PBEsol on HSE06 geometries predicts that a carbon-on-lanthanum substitution in hexagonal lanthanum oxide (charge +3, spin 1, about C1 symmetry, nucleus: La with 7 O at 2.29 to 2.71 Å, 6.38 Å from the atom with the most spin) (remark: a lower, rearranged state exists; not fully relaxed; the isotropic part lacks core polarization) has a ¹³⁹La isotropic hyperfine coupling constant of -11.3 MHz and a b(¹³⁹La) (A∥ = a_iso + 2b) of 17.5 MHz.